compound  symmetry  case  expt.  functional  remark  net spin moment [μ_B/atom]
AuEuGeZn<sub>2</sub>  I4mm  -  -  HSE06  -  1.43
FeMn<sub>3</sub>Pt<sub>4</sub>  P4/mmm  -  -  TASK  not the ground state  2.18
Co<sub>3</sub>Fe  Pmmn  -  -  PBEsol  -  0.99
Cu<sub>6</sub>InV  P4/mmm  on the lattice of VPd6In  -  r2SCAN+rVV10  -  0.32
La<sub>2</sub>LiO<sub>6</sub>Ru  C2/m  -  -  WC  -  0.30
Ga<sub>6</sub>MoNb  P4/mmm  -  -  PBEsol  -  0.06
CrNSc<sub>3</sub>  Pm-3m  -  -  r2SCAN  not the ground state  1.11
MnPt<sub>2</sub>Zr  I-4m2  spins up-up-down  -  AM05  -  0.29
EuCo4P3  P4/mmm  -1% biaxial strain in the (001) plane  -  PBEsol  -  0.85
AgMnSe<sub>4</sub>Ti  Imma  -  -  HSE06  -  0.00
L12 FePd3  Pm-3m  -0.8% uniaxial strain along [110]  unstrained FePd3 (Cu3Au type, Pm-3m): saturation moment per atom 1.09 μB (0 K, ordered state)  HISS  doubtful: the run may have ended in a false, metastable or unconverged electronic or spin state  1.16
Fe3AlB4  Pmmm  -  -  LDA  -  0.37